At the PBEsol level, a neutral In-on-P antisite (site 2 of 2) in In4P3As [Amm2] (32-atom cell) shows a calculated gap between filled and empty levels of 0.000 eV.
According to PBE, As replacing Ge (As_{Ge}) (4-fold site) in Ge2Si7C3 [Cm] (1 out of 6) has a calculated gap between filled and empty levels of 0.000 eV.
At the PBEsol level, Ge replacing Bi (Ge_{Bi}) in tetragonal scheelite bismuth vanadate (1 out of 4) shows a calculated gap between filled and empty levels of 0.286 eV.
At the PBEsol level, neutral Ti on the Br site (Ti_{Br}) in TiBrCl [P4/nmm] (24-atom host supercell) (remark: doubtful) shows a calculated gap between filled and empty levels of 0.000 eV.
At the rev-vdW-DF2 level, neutral Mo on the Se site (Mo_{Se}) (site 3 of 3) in Mo4S5Se3 [P3m1] (36-atom host supercell) shows a calculated gap between filled and empty levels of 0.000 eV.
At the vdW-DF-C09 level, a neutral H interstitial (H_{i}) in Ge3Si5 [P3m1] (32-atom host supercell) (remark: doubtful: a missing or small moment may come from starting with too little spin, or none) shows a calculated gap between filled and empty levels of 0.000 eV.
According to LAK, Fe replacing W (Fe_{W}) (next to 6 S) in a sheet of MoW2S4Se2 (25% Fe doping) has a calculated gap between filled and empty levels of 0.035 eV.
According to vdW-DF-C09, Sb replacing Si (Sb_{Si}) (site 1 of 2) in Ge3SiC [R3m] (1 out of 8) has a calculated gap between filled and empty levels of 0.000 eV.
At the HSE06@PBE level, a neutral missing S atom (v_{S}) (site 3 of 6) in MoWS3Se [P3m1] (36-atom host supercell) shows a calculated gap between filled and empty levels of 0.633 eV.
According to PBE, Bi replacing Sn (Bi_{Sn}) (6-fold site) in shandite Sn2Co3S2 (1 out of 8) has a calculated gap between filled and empty levels of 0.000 eV.
At the WC level, a neutral Zn vacancy (4-fold site) in Ni3Zn2O8 [P63mc] (26-atom cell) shows a calculated gap between filled and empty levels of 0.000 eV.
At the LDA level, Br replacing Se (Br_{Se}) in stannite CZTSe (1 out of 16) shows a calculated gap between filled and empty levels of 0.000 eV.
At the HSEsol level, a neutral Se-on-Mo antisite in WMoS2Se2 [P3m1] (under -1.5% of biaxial strain in the (0001) plane, 24-atom cell) shows a calculated gap between filled and empty levels of 0.386 eV.
At the PBE+D3(BJ) level, HfSn3S7Se [Pm] shows a calculated gap between filled and empty levels of 0.000 eV.
According to r²SCAN, Pb substituting for Ga in GaAlNP [P3m1] (1 in 9) has a calculated gap between filled and empty levels of 0.000 eV.
According to PBEsol, Fe replacing Ti (Fe_{Ti}) in calcium copper titanate [Im-3] (12.5% Fe doping) (remark: doubtful: the moment doesn't fit the electron count, so bands are partly filled on this k-mesh) has a calculated gap between filled and empty levels of 0.000 eV.
According to HSE06, a neutral Li interstitial (Li_{i}) in A-lanthanum oxide ((0001)-oriented, in-plane biaxial strain of +1%, supercell size 30 atoms) has a calculated gap between filled and empty levels of 0.182 eV and a largest spin moment on one atom of 0.099 μB.
According to TPSS, a neutral missing Te atom (v_{Te}) (site 2 of 2) in Ge2STe [Cm] (32-atom host supercell) has a calculated gap between filled and empty levels of 0.000 eV.
At the PBEsol level, Sn3PbO8 [Cmmm] shows a calculated gap between filled and empty levels of 0.123 eV and a calculated widest gap near the Fermi level of 0.525 eV.
According to LDA, Ru2Zr4N [Fd-3m] has a calculated gap between filled and empty levels of 0.000 eV.
At the B3LYP level, a neutral missing In atom (v_{In}) in Al2YInN4 [P3m1] (32-atom host supercell) shows a calculated gap between filled and empty levels of 1.371 eV, a net spin moment of the cell of 3 μB and a largest spin moment on one atom of 0.553 μB.
At the WC level, a neutral Sn vacancy (site 1 of 4) in Sn2SiGe3 [P3m1] (36-atom cell) shows a calculated gap between filled and empty levels of 0.000 eV.
At the PBE level, Pb replacing Sb (Pb_{Sb}) in BiPt2Y2Sb [R3m] (1 out of 4) shows a calculated gap between filled and empty levels of 0.000 eV.
At the PBE0@PBE level, P replacing O (P_{O}) in rutile-type silica (biaxial ε_∥ = -3.6% on (001), doping level 1/16) shows a calculated gap between filled and empty levels of 2.500 eV, a net spin moment of the cell of 1 μB and a largest spin moment on one atom of 0.330 μB.
According to HSE06, a neutral missing Mo atom (v_{Mo}) (next to 3 S and 3 Se) in Mo2SSe3 [P3m1] (24-atom host supercell) (remark: doubtful: the moment doesn't fit the electron count, so bands are partly filled on this k-mesh) has a calculated gap between filled and empty levels of 0.000 eV, a net spin moment of the cell of 1.5 μB and a largest spin moment on one atom of 0.235 μB.
According to HSE03, neutral Mn on the Sr site (Mn_{Sr}) in MnSr2O4 [I4/mmm] (28-atom host supercell) has a calculated gap between filled and empty levels of 1.093 eV, a net spin moment of the cell of 5 μB and a largest spin moment on one atom of 4.543 μB.
At the r2SCAN+rVV10 level, neutral interstitial Hg (Hg_{i}) in orthorhombic mercuric oxide (32-atom host supercell) shows a calculated gap between filled and empty levels of 0.613 eV.
According to PBE+rVV10L, In replacing Sn (In_{Sn}) in SnGe2Si5 [R3m] (1 out of 4) has a calculated gap between filled and empty levels of 0.000 eV.
At the PBEsol+D3(BJ) level, N replacing O (N_{O}) in cuprous oxide [Pn-3m] (1 out of 8) shows a calculated gap between filled and empty levels of 0.000 eV.
At the r2SCAN+rVV10 level, Al substituting for Zn (site 2 of 2) in MgHg3Zn2O6 [P3m1] (1 in 6) shows a calculated gap between filled and empty levels of 0.000 eV.
According to RPBE, Zn replacing In (Zn_{In}) in CuPt-ordered GaInSb2 (25% Zn doping, in-plane biaxial strain of -1.5%, (0001) orientation (pseudocubic {111})) has a calculated gap between filled and empty levels of 0.000 eV.
At the HSE06 level, Ti replacing Zr (Ti_{Zr}) in zirconium silicon sulfide [P4/nmm] (biaxial ε_∥ = -2.4% on (001), doping level 1/8) shows a calculated gap between filled and empty levels of 0.000 eV.